Q: What does HSE06 on r²SCAN geometries give for an O atom (bonded to 1 In and 3 Zn; 3.57 Å from the defect) at an O vacancy (charge +2; the missing O was bonded to 3 Ga and 1 Zn; nearest metals Ga at 2.1 Å, Zn at 2.3 Å, Ga at 2.4 Å, Ga at 2.4 Å and Ga at 3.1 Å) in amorphous InGaZnO4 of low density (5.53 g/cm³) (remark: such values missed their lab check; a learned potential made the glass)?
A: The ¹⁷O quadrupole coupling constant (C_Q) is -2.21 MHz.

Task: estimate the HSE06 on r²SCAN geometries result for an O atom (bonded to 1 In and 2 Ga; 2.58 Å from the defect) at interstitial H (charge +1; as a hydroxyl; nearest metals Zn at 2.3 Å, In at 2.6 Å, In at 2.7 Å, In at 2.7 Å and Zn at 3.0 Å) in amorphous In-Ga-Zn oxide (In:Ga:Zn = 5:1:3) (remark: such values missed their lab check; a learned potential made the glass).
Answer: ¹⁷O quadrupole coupling constant (C_Q) 5.60 MHz